| formula | symmetry | theory | remark | result |
|---|---|---|---|---|
| Y6N7 | Cm, monoclinic | r²SCAN | the magnetic order is undecided | largest atom-resolved magnetic moment 0.22 Bohr magnetons; μ_0M 0.06 T; absolute DOS spin polarization at E_F 72 %; energetic preference for ferromagnetism over the lowest-lying alternative ordering 0.1 meV per magnetic atom |
| ZnMoTeO6 | P21212, orthorhombic | r²SCAN | - | formation enthalpy -1.67 eV per atom |
| Cs2NaTaSe4 | Fddd | r2SCAN+rVV10 | - | formation enthalpy -1.30 eV per atom |
| EuCu6HfSb6F42 | R-3, rhombohedral | r²SCAN | - | atomic volume 15.6 Å³ per atom |
| TlSnF3 | R3c, rhombohedral | DD-RSH-CAM with spin-orbit coupling | - | calculated DD-RSH-CAM direct–fundamental gap difference E_g,dir − E_g 0.10 eV |
| Th6Zr21C26 | Fm-3m, cubic | GGA-PBEsol | - | atomic volume 14.1 Å³ per atom |
| ordered IrAs0.5P1.5 | P21, monoclinic | r2SCAN+rVV10 | - | magnetic moment 0.00 Bohr magnetons per atom |
| Ba2Sr3NiCu4(041) slab | Cmcm, orthorhombic | r²SCAN | - | work function φ 2.37 eV |